Crystal, Method, Result
Nb5Se4(100) on a SiC2N4(100) substrate, r2SCAN+rVV10, shortest interatomic distance across the interface 2.06 Å; potential step due to the interface dipole -1.93 eV
YSe(100) on a Ba3In2O6(001) substrate, r2SCAN+rVV10, shortest interatomic distance across the interface 2.12 Å; potential step due to the interface dipole 0.26 eV
PtTe(0001) on an AlF3(0001) substrate, r2SCAN+rVV10, shortest interatomic distance across the interface 3.11 Å; potential step due to the interface dipole -0.13 eV
CrB4(001) on a CaZn2As2(0001) substrate, r2SCAN+rVV10, shortest interatomic distance across the interface 2.13 Å; potential step due to the interface dipole 0.63 eV
"MgGeP2(101) on a CuGaSe2(101) substrate, coincidence cell 2", r2SCAN+rVV10, shortest interatomic distance across the interface 2.16 Å
P4/mmm TiAlN2(001) [rock salt (100)] on R3c LiTaO3(11-20), r2SCAN+rVV10, shortest interatomic distance across the interface 1.79 Å; potential step due to the interface dipole -0.74 eV
TiN(100) on a KN3(001) substrate, r2SCAN+rVV10, shortest interatomic distance across the interface 2.44 Å; potential step due to the interface dipole 0.35 eV
TiGe2(010) on a GeS(100) substrate, r2SCAN+rVV10, shortest interatomic distance across the interface 2.47 Å; potential step due to the interface dipole 0.81 eV